Within PBE, Ca1 Cd1 F4 in P4/mmm is found to have a low-frequency dielectric constant of 9.
O6 Si2 Sn1 in C2 was studied in PBE, where its low-frequency dielectric constant equals 6.
Lu4 O5 S1 in C2 was studied in r²SCAN, where its low-frequency dielectric constant equals 17.
Ba1 O6 Sn1 Sr1 Ti1 in F4̄3m was studied in LDA, where its low-frequency dielectric constant equals 38.
ordered In₀.₅Ga₀.₅AlSe₃ in P1 was studied in PBEsol (remark: doubtful), where its low-frequency dielectric constant equals 11.
Within PBEsol, Al3 As3 Ga3 P1 Sb2 in P31m (remark: doubtful) is found to have a low-frequency dielectric constant of 14.
Al1 Ga1 N3 Y1 in P2₁ was studied in PBEsol, where its low-frequency dielectric constant equals 13.
Within r²SCAN, TiGeO4 in Cmmm is found to have a low-frequency dielectric constant of 56.
Al1 Ga2 N3 in I4̄m2 was studied in r²SCAN, where its low-frequency dielectric constant equals 9.
Al1 In1 O6 Sc1 Y1 in R3 was studied in PBEsol, where its low-frequency dielectric constant equals 16.
Within PBEsol, K2O6BrCl in R3m is found to have a low-frequency dielectric constant of 7.
Cl6 Cu3 Li2 Na1 in P31m was studied in PBE (remark: doubtful), where its low-frequency dielectric constant equals 7.
ordered Cd₀.₂₅Mg₀.₅Zn₀.₂₅S₀.₅Se₀.₅ in Cmm2 was studied in PBEsol, where its low-frequency dielectric constant equals 8.
Ca3SSe2 in P-6m2 was studied in PBE, where its low-frequency dielectric constant equals 13.
Within PBEsol, ordered Mg₀.₇₅Zn₀.₂₅F₂ in Immm is found to have a low-frequency dielectric constant of 6.
ordered Li₂Se₀.₅S₀.₅ in P4/mmm was studied in PBE, where its low-frequency dielectric constant equals 8.